Calculated properties

3C-silicon carbide (space group F4̄3m, #216), beryllium substitutional on silicon, 3C polytype, charge 0, spin 1, about C2v symmetry, nucleus: C with 4 Si at 1.89 to 1.90 Å, 3.0 Å from the atom with the most spin, mean of 4 alike / r²SCAN on HSE06 geometries (remark: in a test radical the isotropic part was over 25% off the all-electron value) / isotropic ¹³C hyperfine coupling a 6.11 MHz / axial ¹³C hyperfine coupling b (A∥ = a + 2b) 2.73 MHz
diamond (carbon), substitutional silver atom, charge +2, spin 1/2, about C3v symmetry, nucleus: C with 3 C at 1.47 to 1.50 Å and 1 Ag at 1.90 Å, 3.16 Å from the atom with the most spin, mean of 3 alike / hybrid DFT (HSE06) / isotropic ¹³C hyperfine coupling a 3.64 MHz / axial ¹³C hyperfine coupling b (A∥ = a + 2b) 4.48 MHz / net spin on the atom (in its Voronoi cell) 0.033 electrons / net s spin on the atom (in its PAW sphere) 0.001 electrons / net p spin on the atom (in its PAW sphere) 0.020 electrons